According to DFT-HSE06, a Ni substitutional on Al in wurtzite AlN (space group P63mc, No. 186) (spin state with total moment 2 μB for defect charge -1 and 1 μB for defect charge -2) has a mass-weighted displacement ΔQ between the charge states (-1/-2) of 1.37 amu^½ Å and a largest displacement of an atom between the charge states (-1/-2) of 0.14 Å.

At the HISS level, a Re substitutional on Hf in monoclinic HfO2 (total magnetic moment 3 μB for q = -2 and 2 μB for q = -3, metastable configuration at q = -3) (remark: one charge is never the lowest (negative U); the spin is unsure) shows a mass-weighted displacement ΔQ between the charge states (-2/-3) of 2.99 amu^½ Å and a largest displacement of an atom between the charge states (-2/-3) of 0.17 Å.

At the HISS level, a Pt substitutional on Hf in HfZrO4 (space group Pc, No. 7) (total magnetic moment 0 μB for q = -2 and 1 μB for q = -3, metastable configuration at q = -3) (remark: one charge is never the lowest (negative U)) shows a mass-weighted displacement ΔQ between the charge states (-2/-3) of 2.44 amu^½ Å and a largest displacement of an atom between the charge states (-2/-3) of 0.28 Å.

According to DFT-HSE06, a S substitutional on O in sapphire (Al2O3) (spin state with total moment 0 μB for defect charge +2 and 1 μB for defect charge +1) (remark: one charge is never the lowest (negative U)) has a mass-weighted displacement ΔQ between the charge states (+2/+1) of 3.95 amu^½ Å and a largest displacement of an atom between the charge states (+2/+1) of 0.63 Å.

According to HISS, a Re substitutional on Si in α-quartz SiO2 (spin state with total moment 1 μB for defect charge +2 and 2 μB for defect charge +1) has a mass-weighted displacement ΔQ between the charge states (+2/+1) of 2.41 amu^½ Å and a largest displacement of an atom between the charge states (+2/+1) of 0.28 Å.

At the DFT-r2SCAN level, a Si self-interstitial in 4H-SiC (spin state with total moment 1 μB for defect charge -1 and 0 μB for defect charge -2) (remark: one charge is never the lowest (negative U)) shows a mass-weighted displacement ΔQ between the charge states (-1/-2) of 1.33 amu^½ Å and a largest displacement of an atom between the charge states (-1/-2) of 0.17 Å.

According to HISS, Sb on Si's site in beta-Si3N4 (space group P63/m) (net spin 0 μB at charge -1 and 1 μB at charge -2) (remark: it has rearranged away from the named sites) has a mass-weighted displacement ΔQ between the charge states (-1/-2) of 2.63 amu^½ Å and a largest displacement of an atom between the charge states (-1/-2) of 0.21 Å.

At the DFT-HSE06 level, a P substitutional on O in InGaZnO4 (space group P2/m, No. 10) (cation-ordered structure, O site coordinated by 3 In + 1 Zn (mean distance 2.12 Å), total magnetic moment 1 μB for q = +6 and 0 μB for q = +5) (remark: it has rearranged away from the named sites; one charge is never the lowest (negative U); an unsure charge correction) shows a mass-weighted displacement ΔQ between the charge states (+6/+5) of 4.36 amu^½ Å and a largest displacement of an atom between the charge states (+6/+5) of 0.40 Å.